DFT results

We ran DD-PBE0 on HSE06 geometries on a lanthanum–tantalum defect pair (La_Hf–Ta_Hf) in monoclinic hafnium oxide (charge -1, spin 1/2, about C1 symmetry, nucleus: Hf with 7 O at 2.05 to 2.23 Å, 3.39 Å from the atom with the most spin) and found that its site spin magnetisation (Voronoi-cell integration) is 0.008 electrons.